Simulation summary

trigonal CuIr2Ta9 (P-3c1, no. 165), (10-12) face by r²SCAN => surface energy 3.01 J m-2
orthorhombic CoWB (Pnma, no. 62), (210) face, without spin polarization by r²SCAN => surface energy 3.41 J m-2
hexagonal GaCuFe (P63/mmc, no. 194), (10-10) face by r²SCAN => surface energy 1.78 J m-2
CsTi3Bi3 (Immm), (011) surface by r²SCAN (remark: perhaps lowered by a distortion) => surface energy 0.28 J m-2
cubic PtCo3 (Pm-3m, no. 221), (211) face by r²SCAN => surface energy 2.34 J m-2
orthorhombic Al2GaScO6 (Pna21, no. 33), (100) face by r²SCAN => surface energy 1.78 J m-2
trigonal Cd2Zr3B4 (P-3m1, no. 164), (0001) face by r²SCAN => surface energy 0.93 J m-2
ScFe2Ge (P63/mmc), (0001) surface by PBEsol => surface energy 1.41 J m-2
orthorhombic cadmium tin arsenide (CdSnAs2) (Pna21, no. 33), (120) face by r2SCAN+rVV10 => surface energy 0.61 J m-2
monoclinic VPo2 (C2/m, no. 12), (101) face by r2SCAN+rVV10 (remark: perhaps lowered by a distortion) => surface energy 0.48 J m-2
orthorhombic Nb2PbBa5S10 (Fmm2, no. 42), (100) face by r²SCAN => surface energy 0.46 J m-2
tetragonal MoNbKO6 (P4bm, no. 100), (210) face by PBEsol => surface energy 0.66 J m-2
orthorhombic MgSiN2 (Pna21), (210) surface by r²SCAN => surface energy 2.25 J m-2
zincite (zinc oxide), (21-30) face by r²SCAN => surface energy 1.17 J m-2
tetragonal Ru2Fe8Ba5As10 (I4/m, no. 87), (001) face by r²SCAN => surface energy 0.98 J m-2
orthorhombic MoFeCsO5 (Pnma, no. 62), (001) face by r²SCAN => surface energy 0.18 J m-2
tetragonal AlRh2Mn4Ge (I4mm, no. 107), (100) face by r²SCAN => surface energy 1.44 J m-2
orthorhombic TcMg2O4 (Imm2, no. 44), (001) face by r²SCAN => surface energy 1.32 J m-2
cubic MnV (Pm-3m, no. 221), (210) face by r²SCAN => surface energy 2.42 J m-2
Ta2MnB4 (Immm), (015) surface by r²SCAN => surface energy 2.78 J m-2
trigonal Mo4MnCoNiB7N7SeS7Cl6 (P-3, no. 147), (0001) face by r2SCAN+rVV10 => surface energy 0.11 J m-2
hexagonal V3LiTe4 (P63/mmc, no. 194), (30-31) face by r2SCAN+rVV10 => surface energy 0.89 J m-2
tetragonal IrRhMn (P4/mmm, no. 123), (100) face by r²SCAN => surface energy 2.63 J m-2
orthorhombic PdFeP (Pnma, no. 62), (112) face by r²SCAN => surface energy 1.23 J m-2